Simulation summary

HSE06 run on RuIrNi4Al2C in P4/mmm, tetragonal finished: computed bandgap energy = 0.00 eV
PBEsol run on GaAl4N2As3 in I-4m2, tetragonal finished: formation energy = -0.49 eV/atom
PBEsol run on Zn5HgSe3Te3 in P3m1, trigonal, pressurized to 0.5 GPa finished: electron effective mass m* = 0.05 m_e
HSE06 run on PtSeTe in P3m1 finished: computed bandgap energy = 0.00 eV
PBEsol run on CaAu2Sn7 in I4/mmm, tetragonal finished: min. optical phonon freq. at Γ (imag. as negative) = 15.15 cm^-1
PET-OMat-S (machine-learned potential) run on AgLiAl2Te4 in I-4, tetragonal (remark: without LO-TO splitting) finished: top zone-centre optical mode = 319 cm^-1
HISS+SOC run on BaTl2Se2O8 in R-3m, rhombohedral finished: K0 = 27 GPa
HSE06+D3(BJ) run on Ag2Te3 in R-3m, rhombohedral finished: DOS near EF (about ±0.2 eV) = 0.424 states/eV per atom
PET-OMat-S (machine-learned potential) run on NbV4Ir in F-43m finished: speed of sound (longitudinal, polycrystalline) = 5.571 km s⁻¹, transverse wave speed cT in a polycrystalline solid = 2.712 km s⁻¹, θD from elastic constants = 373.3 K
r²SCAN run on Ag6SeO6 in R-3, rhombohedral, same cell size and shape as Ag6TeO6 finished: mean nearest-neighbour (NN) spacing = 2.009 angstrom, average nearest-neighbor distance at the 6-coordinate Se site = 1.853 angstrom
LDA+U run on cubic PbHfO3 in Pm-3m, cubic (remark: doubtful) finished: direction-averaged hole mass mh (harmonic mean) = 1.596 m_e
LDA run on Ba2IrO4 in I4/mmm, tetragonal, biaxially strained by -1% in the (001) plane finished: average volume per atom = 14.4 Å3/atom
HSE06+D3 run on CH3Br in Cmc21, orthorhombic finished: computed bandgap energy = 6.03 eV
HSE06 run on Mg2PbHg4Te7 in R3m, rhombohedral finished: computed bandgap energy = 0.66 eV
PBEsol run on Cs2NaLaF6 in I4/m finished: crystal density = 4.594 g/cm3, mean nearest-neighbour (NN) spacing = 2.489 angstrom, lattice parameter a = 6.518 angstrom, lattice constant c = 9.218 angstrom, average nearest-neighbor distance at the 8-coordinate Cs site = 3.250 angstrom
HSE06 run on In4Ga2P5As in P3m1, trigonal, uniaxially strained by +3% along [1-100] finished: computed bandgap energy = 0.75 eV
r²SCAN run on Ru2As3P in Pm finished: lattice parameter a = 5.358 angstrom, lattice parameter b = 2.975 angstrom, lattice constant c = 6.131 angstrom, crystal density = 7.781 g/cm3, mean nearest-neighbour (NN) spacing = 2.395 angstrom, angle β between the conventional lattice vectors a and c = 90.85 deg
r²SCAN run on Rb2HgF6 in Fm-3m, cubic, uniaxially strained by -0.8% along [001] finished: energy relative to the unstrained structure = -0.067 meV per atom, axial stress under uniaxial loading (tensile positive) = 0.035 GPa
OFR2 run on Sr3Hg2Sn2 in Immm (remark: doubtful: it includes the strain energy of another functional's geometry) finished: formation energy = -0.60 eV/atom
r²SCAN run on cubic CaSiO3 perovskite in Pm-3m, cubic finished: computed min. direct gap = 5.965 eV
MACE-MPA-0 (machine-learned potential) run on CaOsFeP2 in I-4m2, tetragonal finished: elastic modulus C44 = 56.40 GPa, polycrystalline Poisson's ratio ν (Hill average) = 0.216, speed of sound (longitudinal, polycrystalline) = 4.767 km s⁻¹, transverse wave speed cT in a polycrystalline solid = 2.868 km s⁻¹, θD from elastic constants = 377.8 K
SevenNet-l3i5+D3(BJ) (machine-learned potential) run on CAl4Cl6O in R3m (remark: without LO-TO splitting) finished: top zone-centre optical mode = 2149 cm^-1
HSE06 run on MgAgAlSe3 in Cc finished: average volume per atom = 25.3 Å3/atom
r²SCAN run on MoPd4Ni3 in I4/mmm, at 6 GPa finished: DOS near EF (about ±0.2 eV) = 0.976 states/eV per atom, spin polarization ratio near the Fermi energy = -22.65 %, maximum site-projected spin moment = 0.642 Bohr magnetons